First-principles data

According to transition-state theory on rev-vdW-DF2//r²SCAN+rVV10 (no better than guessing on published processes), the initial uptake of HfI4 after the inhibitor butanal (100 Pa; a full layer wherever it stays) on bare ruthenium(0001) versus amorphous SiO2, OH coverage 4.1 nm⁻² (precursor partial pressure 10 Pa) (remark: this method missed its lab check on sticking probabilities; first steps on ideal surfaces, not a film's selectivity; one patch of a glass that a learned potential made; the reference surface relaxed to a lower form; the slab has a lower form; this approach missed its lab check on selectivity; uptake on Ru(0001) is rough) has an orders of magnitude by which uptake on Ru(0001) is faster than on SiO2 at 150 °C of -4.5, an orders of magnitude by which uptake on Ru(0001) is faster than on SiO2 at 250 °C of -4.8 and an orders of magnitude by which uptake on Ru(0001) is faster than on SiO2 at 350 °C of -4.7.